Ga in place of Si at the interface of SiO2 on Si(110), abrupt model, 1.59×10¹⁴ per cm² by HSE06 (remark: energies inside the insulator are largely the cost of charging the slab; an idealized interface; this method failed its lab check) → site energy w.r.t. the main interface site (substitutional, bulk-like Si) 0.07 eV, relative energy (Si site in the 3rd Si atomic layer vs. main interface site) 0.00 eV, E(Si site, 2nd atomic layer of Si) − E(main interface site) 0.02 eV